DFT results

borazine (BH2N) by r2SCAN+D3(BJ) -> lowest optical phonon at the zone centre (negative if imaginary) 48.44 cm⁻¹